Formula; System; Theory; Remark; Core-level Ru 3d5/2 binding energy (from the Fermi level, calibrated to one measured line) [eV]; Core-level Ru 3d5/2 binding-energy shift (relative to the substrate's own line) [eV]
bare Ru(0001); "surface Ru atom (bonded to H and 9 Ru, and to C and Hf of the adsorbate; 0.1 Å above the adsorbate-free surface's top heavy atom) beside reacted Hf(MeCp)2Me(OMe) (split into C13H17HfO (on Ru) and CH3 (on Ru)), coverage 0.63 per nm²"; RPBE ΔSCF on r²SCAN+rVV10 geometries; "its lab check passed, but had no case like this; other products may be lower"; 279.72; -0.28